1. Y₃AgSe₅ (Cm): HSEsol theoretical minimum direct band gap 2.37 eV, crystallographic density D_x 5.43 g/cm3, E_compound − E_competing phases 50 meV per atom
2. Co2TeO6 (P21212): r2SCAN+U largest atom-resolved magnetic moment 3.02 μ_B, J_s 0.00 T, min(E_non-FM) − E_FM -67 meV per magnetic atom
3. BiMg₂O₂(AsO₄) (Cmcm): HSE theoretical minimum direct band gap 4.85 eV
4. YCu₂BeSi (I4mm): GGA-PBE formation energy -0.41 eV per atom
5. Ag₂PtBr₅ (P1̄): r2SCAN+rVV10 formation energy -0.37 eV per atom
6. CdCoTc₂O₆ (R3̄): r2SCAN+U largest atom-resolved magnetic moment 2.50 μ_B, J_s 0.00 T, min(E_non-FM) − E_FM -104 meV per magnetic atom
7. Ba₃UO₆ (R3̄): r²SCAN crystallographic density D_x 6.64 g/cm3, E_compound − E_competing phases 13 meV per atom, E_coh per atom 6.14 eV per atom
8. NaAg(CN)₂ (C2/m): r²SCAN formation energy -0.01 eV per atom